Computed values

derived from HSE06, and from the study of doping limits (r²SCAN, against HSE06's band edges) run on Al3BC3 (P-3c1) finished: energy difference between the n-type and p-type doping limits = 2.67 eV
r²SCAN+U run on K3WO5 (C2/c) finished: largest atomic magnetic moment = 0.93 μB, magnetization = 0.07 T, ferromagnetic stabilization energy relative to the lowest competing magnetic order = 1 meV per magnetic atom
r2SCAN run on KGd2H2S2 (P63/mmc) finished: calculated density = 4.92 g/cm³, E_compound − E_competing phases = 33 meV per atom, cohesive energy = 4.29 eV atom⁻¹, DOS(EF) = 0.29 per eV per atom
r2SCAN run on Be2Si2SbAs3 (P1) finished: volume per atom = 20.3 A^3/atom
G0W0@r²SCAN run on GaAlGe2Se2 (R3m), start: r²SCAN finished: smallest direct energy gap from single-shot GW with r²SCAN orbitals and eigenvalues = 1.58 eV, energy of the minimum direct gap above Eg in r²SCAN-based G₀W₀ = 0.03 eV
HSE06 run on K2Bi2Ti3O10 (Aea2) finished: calculated smallest direct gap = 4.18 eV
r²SCAN+rVV10 run on LiIn4Al3As6Te2 (P-4m2) finished: shear modulus G = 24 GPa, E-modulus = 63 GPa
r2SCAN run on LiCuAl2S4 (P2_1) finished: calculated VBM–CBM gap = 2.90 eV
r2SCAN run on Mn2Co2GeSi (P2_1/m) finished: magnetization M = 1.33 μB/atom
r2SCAN run on Ir8Pd3Hg3CdGa9 (Pmm2) finished: calculated density = 14.41 g/cm³, cohesive energy = 4.45 eV atom⁻¹, DOS(EF) = 0.312 per eV per atom
r2SCAN run on SnB2O5 (P21/c) finished: shear modulus G = 99 GPa, E-modulus = 256 GPa
r2SCAN run on spinel CdAl2S4 (Fd-3m), (210) surface finished: surface energy = 0.68 J/m2
r²SCAN+rVV10 run on InSeS (P2_1/c) finished: magnetization M = 0.00 μB/atom
the study of doping limits (r²SCAN+rVV10, against HSE06's band edges) run on HgZn3Te4 (Pmc2_1) finished: p-type pinning energy relative to the VBM = -0.52 eV, E_CBM − E_pin for n-type doping = 0.52 eV
r²SCAN+U+rVV10 run on TiWO2(PO4)2 (P4/n) finished: calculated density = 4.80 g/cm³, E_compound − E_competing phases = 10 meV per atom
r2SCAN run on CaSnN2 (R-3m), neutral N vacancy finished: total magnetic moment change ΔM upon vacancy formation = 1 μB
r2SCAN run on Ge23WN32(10-11) slab (R-3m) (remark: may be polar) finished: surface energy = 1.58 J/m2
r2SCAN run on Ti3TaO3N (Amm2), (010) surface finished: electron work function = 3.88 eV
r2SCAN run on SrMgTaN3 (Cmcm) finished: volume per atom = 14.0 A^3/atom
r²SCAN+rVV10 run on ScAl7N8 (Cm) finished: magnetization M = 0.00 μB/atom
r2SCAN run on Rb2Mg2(SO4)3 (P2_13) finished: volume per atom = 13.2 A^3/atom
HSE06 run on Li2Ba(O2)2 (C2/c) finished: magnetization M = 0.00 μB/atom
r2SCAN run on FeAl6 (Cmcm), slab: large finished: meta-GGA (r2SCAN) adsorption energy for *Cl = -1.76 eV, r2SCAN-calculated adsorption energy E_ads for OH = -1.79 eV, r²SCAN adsorption energy difference ΔE_Cl − ΔE_OH = 0.03 eV
r²SCAN+rVV10 run on MgPdTe (F-43m) finished: shear modulus G = 25 GPa, E-modulus = 68 GPa